Calculations on Lu2MgS4 in Fd-3m with r2SCAN+rVV10, Reuss's bound at 300 K yield a r2SCAN-calculated K_Reuss at 300 K of 70.8 GPa. With r2SCAN, Reuss's bound at 300 K, we obtain for rhombohedral LuNbC₂ in R3̄m a r2SCAN-calculated K_Reuss at 300 K of 213.6 GPa. Calculations on tetragonal TiVN in P4/nmm with r2SCAN, Reuss's bound at 300 K yield a r2SCAN-calculated K_Reuss at 300 K of 233.0 GPa. With r2SCAN, Reuss's bound at 300 K, we obtain for trigonal ZrTa₂C₃ in P3̄m1 a r2SCAN-calculated K_Reuss at 300 K of 291.8 GPa.